First-principles data

crystal, system, functional, remark, result
gas-phase EI fragmentation RuO2I2 + e⁻ → [RuO2I]⁺ + I + 2e⁻, -, r²SCAN-D4//ωB97X-D3(BJ), "not checked against measurements; includes a large, rough spin-orbit shift; a ground state's spin is unsure", thermochemical threshold energy at 0 K 11.26 eV
"InGaZnO4 (amorphous, quench rate = 3 K/ps)", "O atom (bonded to 2 In and 1 Ga at 1.83 to 2.20 Å), defect-free, quenched sample 1", r2SCAN meta-GGA, such values missed their lab check; a learned potential made the glass, quadrupole coupling C_Q of ¹⁷O -5.05 MHz; field-gradient asymmetry η 0.69